Computed values

## β-ZrF4 (-111) surface, ligand transfer F* + SnCl4 → Cl* + SnFCl3, which hands Cl to a top Zr atom (originally bonded to 6 F), surface area of 1.80 nm² per cell
r2SCAN+rVV10 results
Cl-Zr distance of the newly formed bond in the product: 2.33 angstrom